First-principles data

| Formula | Symmetry | System | Method | Remark | Result | lab value |
|---|---|---|---|---|---|---|
| trigonal Ge2Si | P3m1 | - | HSE06@PBE | - | theoretical smallest direct gap 1.139 eV | - |
| monoclinic HgAlInTe2Se2 | C2 | - | SevenNet-l3i5 (machine-learned potential) | - | volume 32.1 Å³/atom | - |
| orthorhombic LaGaSe3 | Imma | - | PBE+D3(BJ) | doubtful | density of states within about 0.2 eV of the Fermi level 0.108 states/eV per atom | - |
| rhombohedral Ta3W2C5 | R-3m | +3% biaxial strain parallel to (0001), zero out-of-plane strain | r2SCAN meta-GGA | - | mean distance to the nearest neighbour 2.245 Å; shortest distance from Ta to its first shell of neighbours 2.264 Å; longest distance from Ta to its first shell of neighbours 2.276 Å | - |
| hexagonal YCl3 | P6_3/m | - | DFT (PBEsol) | - | electron effective mass 1.16 m_e | - |
| beta-SnTe | - | at p = 1.5 GPa | HSE06 hybrid DFT | doubtful: the step to a band edge, which was taken from another method's bands, may not hold here | theoretical band gap 0.00 eV | SnTe (rock-salt, Fm-3m) at ambient pressure: band gap = 0.3 eV (0 K, direct) |
| NbWS4 | P-6m2 | - | vdW-DF | - | volume 20.5 Å³/atom | - |
| PtSe2 | - | sheet, -2.4% uniaxial strain in its plane, at right angles to a shortest lattice vector | PET-OMat-S (machine-learned potential) | - | energy relative to the unstrained cell 4.001 meV/atom; uniaxial stress, positive in tension -1.322 N/m | - |
| orthorhombic GeMoN2F4 | Amm2 | - | PBE+D3(BJ) | - | theoretical band gap 2.62 eV | - |
| AlN | - | uniaxial strain ∥ [0001]: +2% | MEAM (force field) | - | energy relative to the unstrained cell 3.196 meV/atom; uniaxial stress, positive in tension 5.018 GPa | - |
| trigonal ordered Ge0.25Si0.75O2 | P321 | ordering with P321 symmetry, 12% of pairs unlike | MACE-MPA-0+D3(BJ) (machine-learned potential) | - | volume 16.3 Å³/atom | - |
| orthorhombic HInO2 | Pmn2_1 | (001) in-plane biaxial strain of -3.6% | r2SCAN+D4 | - | energy relative to the unstrained cell 21.96 meV/atom; mean in-plane stress, positive in tension -9.841 GPa | - |
| monoclinic TiPtSe4 | P2/m | - | PBE+D3(BJ) | - | formation energy -0.66 eV/atom | - |
| tetragonal WNi | P4/mmm | (001) in-plane biaxial strain of -3.6% | r2SCAN meta-GGA | - | theoretical band gap 0.00 eV | - |
| hexagonal Na3Sb | P63/mmc | +2.4% biaxial strain in the (11-20) plane, other dimensions held | GLLB-SC | - | theoretical smallest direct gap 1.693 eV | Na3Sb (hexagonal, Na3As type, P63/mmc): band gap = 1.1 eV (n-type) |
| orthorhombic Co9Rh | Amm2 | - | DFT (PBE) | - | density of states within about 0.2 eV of the Fermi level 0.892 states/eV per atom; spin polarisation near the Fermi level -62.75 %; largest spin moment on one atom 1.769 μB | - |